Computed values

## monoclinic ordered PbSi₀.₅Ge₁.₅ (space group Cm)
DFT-r2SCAN results
remark: without LO-TO splitting
highest phonon wavenumber at q = 0 (without LO–TO splitting): 364 cm^-1